Simulation summary

Compound, Space group, Theory, Remark, Result
Ca2Ge, Pnma, r2SCAN + SOC, "The undoped crystal's own electrons and holes change the coefficient by 10 μV/K or more up to 10¹⁸ per cm³ at 600 K and up to 10¹⁹ at 900 K, and the second set's often at heavier doping and lower temperature too. Those values, of which some even have their sign reversed, hang on the gap, and on giving electrons and holes the same relaxation time. r2SCAN usually makes a gap too narrow. HSE06 gives these bands a gap of 0.74 eV", undoped conductivity σ along lattice vector c divided by scattering time τ at 300 K 5.3e-06 ×10¹⁸ per Ω m s; undoped conductivity σ along lattice vector c divided by scattering time τ at 600 K 0.0060 ×10¹⁸ per Ω m s; undoped conductivity σ along lattice vector c divided by scattering time τ at 900 K 0.093 ×10¹⁸ per Ω m s
In2AgPSe2, I-4m2, HSE06 + SOC, -, ratio of electrical conductivity to relaxation time at 600 K without doping 0.0013 ×10¹⁸ per Ω m s; ratio of electrical conductivity to relaxation time at 900 K without doping 0.037 ×10¹⁸ per Ω m s